Calculated properties

In5AlAs6 (Cm, no. 8) / GGA-PBEsol (remark: doubtful) / shear modulus (VRH average): 24.16 GPa / aggregate Young's modulus Y (VRH): 63.50 GPa / VRH Poisson's ratio: 0.314 / hardness (Vickers, empirical estimate): 3.648 GPa / longitudinal sound speed in the polycrystalline material: 4.087 km s⁻¹ / polycrystalline transverse sound velocity: 2.127 km s⁻¹
SnSiO4 (C2, no. 5) / GGA-PBE / shear modulus (VRH average): 14.27 GPa / aggregate Young's modulus Y (VRH): 33.90 GPa
LaGe2NbO8 (I-4m2) / r²SCAN / shear modulus (VRH average): 63.08 GPa / aggregate Young's modulus Y (VRH): 169.2 GPa / elastic stiffness coefficient c11: 310.4 GPa / elastic stiffness coefficient c12: 60.74 GPa / elastic stiffness coefficient c13: 120.8 GPa / elastic stiffness coefficient c33: 407.8 GPa
HgZnCd2Mg2Te6 (C2, no. 5) / PET-MAD-S 1.6 (machine-learned potential) / shear modulus (VRH average): 14.59 GPa / aggregate Young's modulus Y (VRH): 38.89 GPa / Γ-point frequency of the computational cell's topmost phonon branch: 268.6 cm⁻¹ / enthalpy of mixing ΔH_mix from the Imm2 end members MgCdHgTe3 and MgCdZnTe3: -1.931 meV per atom / VRH Poisson's ratio: 0.333 / longitudinal sound speed in the polycrystalline material: 3.285 km s⁻¹